| compound | case | theory | remark | bond dissociation energy at 0 K [eV] |
|---|---|---|---|---|
| the gas-phase dissociation C2F6 → C2F5 + F | parent molecule: hexafluoroethane | r2SCAN-D4//ωB97X-D3(BJ) | not checked against measurements | 5.20 |
| the gas-phase dissociation BrF → Br + F | - | r2SCAN-D4//ωB97X-D3(BJ) | not checked against measurements | 2.54 |
| gas-phase dissociation Ta(NtBu)H → TaH + NtBu | - | CCSD(T)//ωB97X-D3(BJ) | not checked against measurements; a ground state's spin is unsure; lacks the spin-orbit correction | 6.28 |
| gas-phase IrO2(OH)2 fragmenting into IrO(OH)2 and atomic oxygen | - | r2SCAN-D4//ωB97X-D3(BJ) | not checked against measurements | 3.69 |